First-principles data

tetragonal BaRhPdSn₂ (I4̄m2, no. 119) / r2SCAN / width of the energy range where the principal components of Re ε differ in sign 0.00 eV / absorptive part ε2 of the interband dielectric function averaged from 800 to 2500 nm 19
Y8SiSe3S4 (R-3m) / r2SCAN / width of the energy range where the principal components of Re ε differ in sign 0.00 eV / absorptive part ε2 of the interband dielectric function averaged from 800 to 2500 nm 21
orthorhombic Sr₂RhPdZn (Imm2, no. 44) / r2SCAN / width of the energy range where the principal components of Re ε differ in sign 0.00 eV / absorptive part ε2 of the interband dielectric function averaged from 800 to 2500 nm 21
tetragonal LaPt₃P (I4mm, no. 107) / r2SCAN / width of the energy range where the principal components of Re ε differ in sign 0.00 eV / absorptive part ε2 of the interband dielectric function averaged from 800 to 2500 nm 34
Ti8C3O3N (R-3m) / r2SCAN / width of the energy range where the principal components of Re ε differ in sign 0.00 eV / absorptive part ε2 of the interband dielectric function averaged from 800 to 2500 nm 36
BaAuZn2Ga (I4mm) / r2SCAN / width of the energy range where the principal components of Re ε differ in sign 0.00 eV / absorptive part ε2 of the interband dielectric function averaged from 800 to 2500 nm 34
rhombohedral Sr₂PtGa (R3m, no. 160) / r2SCAN+rVV10 / width of the energy range where the principal components of Re ε differ in sign 0.00 eV / absorptive part ε2 of the interband dielectric function averaged from 800 to 2500 nm 19
orthorhombic Sc₃IrCu (Cmcm, no. 63) / r2SCAN / width of the energy range where the principal components of Re ε differ in sign 0.00 eV / absorptive part ε2 of the interband dielectric function averaged from 800 to 2500 nm 36
Co2NiSi2 (Pmma) / r2SCAN / width of the energy range where the principal components of Re ε differ in sign 0.00 eV / absorptive part ε2 of the interband dielectric function averaged from 800 to 2500 nm 30
tetragonal LaCu₂GaAl (P4/nmm, no. 129) / r2SCAN / width of the energy range where the principal components of Re ε differ in sign 0.00 eV / absorptive part ε2 of the interband dielectric function averaged from 800 to 2500 nm 34
tetragonal LaPdGe (I4₁md, no. 109) / r2SCAN / width of the energy range where the principal components of Re ε differ in sign 0.00 eV / absorptive part ε2 of the interband dielectric function averaged from 800 to 2500 nm 36
Hf6NiTe2 (P-62m) / r2SCAN / width of the energy range where the principal components of Re ε differ in sign 0.00 eV / absorptive part ε2 of the interband dielectric function averaged from 800 to 2500 nm 37